Computed values

| formula | symmetry | system | theory | remark | result |
|---|---|---|---|---|---|
| monoclinic HfO2 | P21/c | W on Hf's site next to a vacancy of O, charge +1, spin 1/2, on the O site with 4 Hf at a mean 2.20 Å, about C1 symmetry, nucleus: Hf with 7 O at 2.04 to 2.23 Å, 3.38 Å from the atom with the most spin | PBEsol on HSE06 geometries | - | N↑ − N↓ in the atom's Voronoi cell 0.011 electrons |
| a single Na adatom on θ-TaN(0001), with a full layer of NH in the places of the next N | - | - | r²SCAN+rVV10 | this method missed its lab check on barriers; the program warned about an electronic state; the slab's magnetism may be an artefact; an idealized termination | minimum activation energy for surface diffusion by hopping 0.330 eV |
| GaN | P63mc | Y on Ga's site at the threading edge (a-type) dislocation, Burgers vector 1/3⟨11-20⟩, line along [0001], glide plane (1-100), core structure: 8 ring, one defect per 10.4 Å of line | r²SCAN | - | Y nearest-neighbour distance at the dislocation core (q = 0) 2.23 Å; Loewdin partial charge of the yttrium atom at the dislocation core, for overall defect charge 0 1.22 e; lowest-energy site to core center distance (q = 0) 2.2 Å; excess Voronoi volume, in the undecorated dislocation core, of the lowest-energy site for defect charge 0 10.7 % |
| beta-Ga2O3 | C2/m | germanium substitutional on gallium next to a carbon substitutional on oxygen, charge 0, spin 1/2, on the Ga site with 4 O at a mean 1.84 Å and the O site with 3 Ga at a mean 1.87 Å, about C1 symmetry, nucleus: Ga with 3 O at 1.85 to 1.90 Å and 1 C at 1.89 Å, 1.89 Å from the atom with the most spin | PBEsol on HSE06 geometries | the isotropic part lacks core polarization | isotropic hyperfine parameter a(⁶⁹Ga) -154 MHz; ⁶⁹Ga anisotropic hyperfine parameter b (A∥ = a + 2b) 5.30 MHz |
| Al2SiO5-covered GaN(0001) | - | N atom (bonded to 1 Si at 1.70 Å and 3 Ga at 2.02 to 2.08 Å; bonded to the added Si; 1.5 Å into the GaN from the interface at the Ga face (0001) of GaN) at a Ga dangling bond (backed by three N) with Si in place of the Ga (charge +2; 1.4 Å into the GaN from the interface at the Ga face (0001) of GaN) in a stack | r²SCAN ΔSCF on HSE06 geometries | atoms' shifts narrowly missed their lab check; one small model of the interface | N 1s core-level shift relative to the same atom in the defect-free structure 1.77 eV |
| amorphous gallium zinc oxide with an atomic Ga:Zn ratio of 1:1 | - | O atom (bonded to 2 Ga and 1 Zn; 3.84 Å from the defect) at interstitial H (charge -1; as H on metal; nearest metals Zn at 1.7 Å, Zn at 1.8 Å, Ga at 3.0 Å, Ga at 3.1 Å and Ga at 3.1 Å) | HSE06 on r²SCAN geometries | such values missed their lab check; a learned potential made the glass; usually not the lowest form at this charge | oxygen-17 quadrupolar coupling C_Q 4.94 MHz |
| a regular Si-Si bond near the interface of SiO2 on relaxed Si0.5Ge0.5(001) | - | 0.7 Å into the Si0.5Ge0.5 from interface 2, total charge 0, reaction: Si-Si + HF → Si-F + H-Si | HSE | one path at one site in one model; not checked against measurements | energy of the initial state with respect to the neutral site plus free HF 0.18 eV; energy of the transition state with respect to the neutral site plus free HF 1.82 eV; final-state energy relative to the isolated neutral site and gas-phase HF 0.09 eV |
| amorphous gallium zinc oxide with an atomic Ga:Zn ratio of 5:1 | - | O atom (bonded to 2 Ga and 1 Zn; 3.39 Å from the defect) at an O vacancy holding one H (charge +1; as H on metal; the missing O was bonded to 3 Ga and 1 Zn; nearest metals Ga at 1.7 Å, Ga at 2.1 Å, Ga at 2.3 Å, Zn at 2.8 Å and Ga at 3.5 Å) | r²SCAN | not checked against measurements; a learned potential made the glass; without the cell's charged background, about 0.2 eV higher per unit of positive charge; with the core hole its sign may differ | O 1s XPS binding energy shift (initial-state approximation) referenced to the mean of all O sites in the defect-free film 0.22 eV; O 1s binding energy shift without final-state effects, relative to the same atom in the absence of the defect 0.32 eV |
| Si(100)-(2×1):Br with one Br per dimer Si atom | - | one impact of a neutral 75 eV Ar atom, polar angle 0°, aim 0.1 Å from highest Si, trajectory clearing Br at 2.1 Å above the top by 0.77 Å and Si at the top by 0.10 Å, T_slab = 0 K, depth origin at the host's highest atom, positive downward | r²SCAN molecular dynamics | the total energy wasn't well conserved; one trajectory, not a mean | kinetic energy of the projectile at t = 19.6 fs 29.81 eV; kinetic energy of the projectile at t = 24.7 fs 35.61 eV; kinetic energy of the projectile at t = 66.2 fs 7.56 eV; kinetic energy of the projectile at t = 154 fs 3.97 eV; kinetic energy of the projectile at t = 212.4 fs 3.35 eV; kinetic energy of the projectile at t = 293.4 fs 3.52 eV |
| amorphous indium zinc oxide with an atomic In:Zn ratio of 1:1 | - | O atom (bonded to 1 In and 3 Zn; 3.05 Å from the defect) at interstitial H (charge -1; as H on metal; nearest metals Zn at 1.6 Å, In at 1.9 Å, Zn at 2.2 Å, In at 3.2 Å and In at 3.2 Å) | LAK on r²SCAN geometries | such values missed their lab check; a learned potential made the glass; usually not the lowest form at this charge; the sign means little, as η is near 1 | oxygen-17 quadrupolar coupling C_Q -0.73 MHz |
| surface-hydroxylated α-Al2O3(0001) with bridge-bonded OH at an areal density of 15.3 nm⁻² | - | band of the antisymmetric Mo-F stretch of F bonded to Mo (3 modes per cell) at the reacting site before the step O-MoF5* + H2O → O-MoF4(OH)* + HF (earlier: MoF6 binds at O-H and loses F as HF), 1.4 nm² per periodic cell | rev-vdW-DF2 | - | average bond length for the stretching mode 1.897 Å |
| amorphous indium gallium oxide with an atomic In:Ga ratio of 2:1 | - | O atom (bonded to 5 In; to 4 In without the defect; 3.93 Å from the defect) at interstitial H (charge +1; as a hydroxyl; nearest metals In at 2.5 Å, In at 2.6 Å, Ga at 2.6 Å, In at 3.0 Å and In at 3.3 Å) | r²SCAN | not checked against measurements; a learned potential made the glass; without the cell's charged background, about 0.2 eV higher per unit of positive charge; with the core hole its sign may differ | O 1s XPS binding energy shift (initial-state approximation) referenced to the mean of all O sites in the defect-free film 0.07 eV; O 1s binding energy shift without final-state effects, relative to the same atom in the absence of the defect 0.33 eV |
| wet-etch step in which H3PO4 in water breaks the Zr-O bond of the ZrO2 cluster model Zr(OH)2F-OZr(OH)3 | - | 3 additional explicit H₂O, etchant at 1 mol L⁻¹, path starting with binding of the new group at the metal center | ωB97M-V/SMD//B3LYP-D4 | this method missed its lab check; the metal has fewer neighbors than in many solids, so may react far more easily than its film; the metal may hold too few waters; ωB97M-V's barriers on metals are below measured ones; forms with a further bridge, which can be much lower, were left out | Gibbs energy of activation at 25 °C taken as the largest increase from the reactants or any preceding minimum on or off the reaction path 49.5 kJ mol⁻¹; base-10 logarithm of the per-bond Eyring rate in s⁻¹ at 25 °C and an etchant concentration of 1 mol L⁻¹ 4.1 |
| gaseous AsHF | - | name: fluorohydridoarsenic | binary-encounter-Bethe (BEB) theory on G0W0 levels//ωB97X-D3(BJ) | not checked against measurements | ⟨σ_ion v⟩ for Maxwellian electrons at kT_e = 2 eV 1.5e-16 m³/s; ⟨σ_ion v⟩ for Maxwellian electrons at kT_e = 3 eV 1.2e-15 m³/s; ⟨σ_ion v⟩ for Maxwellian electrons at kT_e = 5 eV 7.2e-15 m³/s; ⟨σ_ion v⟩ for Maxwellian electrons at kT_e = 10 eV 3.6e-14 m³/s |
| In2SSe (GaSe structure) bilayer, layers ordered Se-In-In-S then S-In-In-Se going up, under AbbA BccB → AbbA CaaC sliding | - | stacking notation starts at the bottom, capitals mark anions | optB86b-vdW | not checked against measurements | lattice constant set equal to that of the freestanding monolayer 3.945 Å; shift in the vacuum electrostatic potential step, Δ(V_above − V_below) -54.7 mV; switchable out-of-plane polarization P_2D (half the absolute change in dipole per area) 0.242 pC/m; 2D elastic tensor component C11 of one layer 56.0 N/m; 2D elastic tensor component C12 of one layer 15.7 N/m |
| wet-etch step in which HF and H3O⁺ in water jointly break the Ge-Si bond of the SiGe cluster model GeH2(SiH3)-SiH3 | - | 3 extra explicit water molecules, etchant 1 M with components pre-complexed, dissociative route | LC-ωPBE-D3(BJ)/SMD//B3LYP-D4 | this method missed its lab check; no saddle was found, so a constrained structure stands in for it | relative free energy ΔG of transition state 2 (Ge–F bond making accompanied by 2 H transfers) at 25 °C with the separated reactants taken as zero 157.7 kJ mol⁻¹ |